- CoCrVO5 in C2/c: a study of an altermagnet's splitting in HSE06 (with r2SCAN+U's k-mesh correction) HSE06-calculated average altermagnetic (AM) splitting of opposite-spin bands 0.071 eV
- manganese chloride (MnCl2) in #58: a study of an altermagnet's splitting in HSE06 (with r2SCAN+U's k-mesh correction) HSE06-calculated average altermagnetic (AM) splitting of opposite-spin bands 0.105 eV
- CoGeN2 in #33: a study of an altermagnet's splitting in HSE06 (with r2SCAN's k-mesh correction) HSE06-calculated average altermagnetic (AM) splitting of opposite-spin bands 0.027 eV
- BrClMn in #31: a study of an altermagnet's splitting in HSE06 (with r2SCAN+U+rVV10's k-mesh correction) (remark: from a coarse k-mesh) HSE06-calculated average altermagnetic (AM) splitting of opposite-spin bands 0.070 eV
- nickel orthosilicate (Ni2SiO4) in #62: a test of r2SCAN+U's magnetic order (no splitting calculated) HSE06-calculated average altermagnetic (AM) splitting of opposite-spin bands 0.000 eV
- CuNiO(SO4) in C2/c: a study of an altermagnet's splitting in HSE06 (with r2SCAN's k-mesh correction) (remark: from a coarse k-mesh) HSE06-calculated average altermagnetic (AM) splitting of opposite-spin bands 0.117 eV
- CuHMoNaO5 in #62: a test of r2SCAN's magnetic order (no splitting calculated) HSE06-calculated average altermagnetic (AM) splitting of opposite-spin bands 0.000 eV
- CrFeH2O4 in #43: a test of r2SCAN's magnetic order (no splitting calculated) HSE06-calculated average altermagnetic (AM) splitting of opposite-spin bands 0.000 eV
- CoCrO5P in #15: a study of an altermagnet's splitting in HSE06 (with r2SCAN's k-mesh correction) (remark: from a coarse k-mesh) HSE06-calculated average altermagnetic (AM) splitting of opposite-spin bands 0.097 eV
- CsMnSb in #129: a test of r2SCAN+rVV10's magnetic order (no splitting calculated) HSE06-calculated average altermagnetic (AM) splitting of opposite-spin bands 0.000 eV
- ClHMnO in #62: a test of r2SCAN+U+rVV10's magnetic order (no splitting calculated) HSE06-calculated average altermagnetic (AM) splitting of opposite-spin bands 0.000 eV
- LaBiFe2O6 in Cm: a study of an altermagnet's splitting in HSE06 (with r2SCAN's k-mesh correction) (remark: from a coarse k-mesh) HSE06-calculated average altermagnetic (AM) splitting of opposite-spin bands 0.075 eV
- vanadium monosulfide (VS) in #194: a test of r2SCAN's magnetic order (no splitting calculated) HSE06-calculated average altermagnetic (AM) splitting of opposite-spin bands 0.000 eV
- Ba2MnO3 in #15: a test of r2SCAN's magnetic order (no splitting calculated) HSE06-calculated average altermagnetic (AM) splitting of opposite-spin bands 0.000 eV
- Cr3F9K in #15: a study of an altermagnet's splitting in HSE06 (with r2SCAN+U's k-mesh correction) (remark: from a coarse k-mesh) HSE06-calculated average altermagnetic (AM) splitting of opposite-spin bands 0.011 eV
- Cl2F4FeV in #102: a test of r2SCAN+U's magnetic order (no splitting calculated) HSE06-calculated average altermagnetic (AM) splitting of opposite-spin bands 0.000 eV
- CoFeO5V in #15: a study of an altermagnet's splitting in HSE06 (with r2SCAN's k-mesh correction) (remark: from a coarse k-mesh) HSE06-calculated average altermagnetic (AM) splitting of opposite-spin bands 0.097 eV
- CaMn2Sb2 in P42mc: a study of an altermagnet's splitting in HSE06 (with r2SCAN's k-mesh correction) (remark: from a coarse k-mesh) HSE06-calculated average altermagnetic (AM) splitting of opposite-spin bands 0.096 eV
- vanadium(II) fluoride (VF2) in #61: a test of r2SCAN+U+rVV10's magnetic order (no splitting calculated) HSE06-calculated average altermagnetic (AM) splitting of opposite-spin bands 0.000 eV
- MnGeO4 in I41md: a test of r2SCAN+U+rVV10's magnetic order (no splitting calculated) HSE06-calculated average altermagnetic (AM) splitting of opposite-spin bands 0.000 eV
- MgMnO2 in C2/c: a study of an altermagnet's splitting in HSE06 (with r2SCAN+U's k-mesh correction) (remark: from a coarse k-mesh) HSE06-calculated average altermagnetic (AM) splitting of opposite-spin bands 0.052 eV
- LiNiFeO4 in Imma: a study of an altermagnet's splitting in HSE06 (with r2SCAN's k-mesh correction) (remark: from a coarse k-mesh) HSE06-calculated average altermagnetic (AM) splitting of opposite-spin bands 0.037 eV
- Co4I3Br3Cl2 in P2: a study of an altermagnet's splitting in HSE06 (with r2SCAN+U+rVV10's k-mesh correction) (remark: from a coarse k-mesh) HSE06-calculated average altermagnetic (AM) splitting of opposite-spin bands 0.052 eV
- chromium(II,III) fluoride (Cr2F5) in #15: a test of r2SCAN+U's magnetic order (no splitting calculated) HSE06-calculated average altermagnetic (AM) splitting of opposite-spin bands 0.000 eV